{"compound": "substitutional F at the O site in low-density amorphous InGaZnO₄ (ρ = 5.24 g/cm³)", "system": "mean over sites", "method": "DD-PBE0", "remark": "a learned potential made the glass; not checked against measurements; some of its traps are shallow in r2SCAN, and may ionise in a larger cell", "(+/−) level's depth below the conduction band minimum [eV]": 0.00}